DFT results

Within strained cells' levels (r²SCAN, without spin-orbit coupling), Nb2 Se9 (P-1) is found to have a deformation potential constant E1 for electrons of 1.3 eV. Ni1 O24 P6 V4 (P-1) was studied in r²SCAN+U, where its atomic volume equals 11.4 Å3/atom. Cd1 Rb2 S4 Sn1 (I-42m) (gap: own, wavelength: 589, thickness: 500) was studied in r²SCAN with independent particles and HSEsol's gap, where its polarization-dependent absorption edge shift equals 0.55 eV, its optical absorption coefficient α at 589 nm equals 0.00 per μm, its maximum theoretical power conversion efficiency (PCE) of a solar absorber layer 500 nm thick equals 2.3 %, its IPA optical dielectric constant equals 4.62 and its constringence equals 15.5. Within r²SCAN0, of the electrons alone, at long wavelengths, Ba4Pt3O9 (P1) is found to have a birefringence magnitude of 0.300 and an index of refraction (n) of 2.098.